{"compound": "near-interface W_Zn in an a-HfO₂/a-InGaZn₄O₇ stack", "system": "a-InGaZn₄O₇ side of interface 1, d = 2.7 Å", "method": "HISS", "remark": "one site in one model; shallow levels aren't counted; includes a wider rearrangement of the stack", "most stable charge state over the full E_F range of the a-InGaZn₄O₇ bandgap [e]": 4}